Simulation summary

Task: estimate the vdW-DF3-opt1 result for the (11-20) surface of BaIrGa2 in R-3m (4.3 Å film).
Answer: calculated energy band gap 0.00 eV

Q: What does HSE06 give for the (10-11) surface plane of V-W compound V7W6 in R-3m (4.2 Å thick layer)?
A: The work function Φ is 4.24 eV.

Q: What does r2SCAN give for the strontium gold germanide Sr4Au5Ge3 in Cm?
A: The lattice constant a is 11.13 Å, the unit-cell parameter b is 4.651 Å and the c lattice constant is 11.10 Å.

Task: estimate the PBEsol result for the Hf-Co-Ni-Ga compound Hf2Co7NiGa6 in Fmm2.
Answer: electronic density of states near the Fermi level (within about 0.4 eV) 0.685 states/eV per atom and mixing energy relative to HfCo4Ga3 and HfNi4Ga3 in the P4/mmm structure 6.077 meV per atom

Q: What does r²SCAN+D3(BJ) give for HfZr2S2Te3Se in Cm?
A: The electronic density of states near the Fermi level (within about 0.4 eV) is 0.156 states/eV per atom, the G_VRH is 19.35 GPa, the Young's modulus E in the Hill approximation is 46.48 GPa and the Poisson's ratio νH in the Hill approximation is 0.201.

Q: What does BLYP give for the (11-20) surface plane of Ca-Cu-Zn-Al compound CaCuZnAl in R3m (8.5 Å thick layer) (remark: doubtful: it includes the strain energy of another functional's geometry)?
A: The surface energy is 0.64 J m-2.

Q: What does HSEsol give for the (110) surface of Hf2Ti3CN4 in I4mm (4.4 Å film) (remark: doubtful: it includes the strain energy of another functional's geometry)?
A: The surface energy is 1.80 J m-2.

Q: What does BLYP give for a neutral As monovacancy in chromium arsenide Cr3As in Pm-3n (supercell of 32 atoms)?
A: The electronic density of states near the Fermi level (within about 0.4 eV) is 0.871 states/eV per atom.

Task: estimate the HISS result for the (110) surface of Ti2Nb2CN3 in P4/mmm (8.6 Å film) (remark: doubtful: it includes the strain energy of another functional's geometry).
Answer: surface energy 1.51 J m-2

Q: What does LDA give for a sheet of SnTiNb2S8 in Cm (1 layer) (remark: doubtful: it includes the strain energy of another functional's geometry)?
A: The enthalpy of formation is -1.08 eV/atom.

Q: What does PBEsol give for the (11-20) surface plane of U-Pt compound UPt in R-3m (4.3 Å thick layer) (remark: doubtful)?
A: The electronic density of states near the Fermi level (within about 0.2 eV) is 2.130 states/eV per atom and the largest single-site spin moment (m_max) is 1.966 Bohr magnetons.

Q: What does MACE-MPA-0 (machine-learned potential) give for the niobium molybdenum chromium carbide NbMoCr2C2 in P4mm?
A: The G_VRH is 133.7 GPa, the Young's modulus E in the Hill approximation is 350.0 GPa, the c11 is 482.8 GPa, the c12 is 286.8 GPa, the c13 is 177.5 GPa and the c33 is 505.7 GPa.